RPBE on rescaled r²SCAN geometries gives a free-standing 1.76 nm thick (111) film of Rh (space group Fm-3m, No. 225) (thickness: 8 atomic layers, top-side adsorbate: ordered H at 8 atoms/nm², temperature: 300 K, transport direction: [10-1]) (remark: not checked against measurements; functionals differ widely on its moments; for the clean film: the relaxation wasn't fully converged) a ratio to the clean film's ballistic conductance (along the same crystal direction) of 0.939.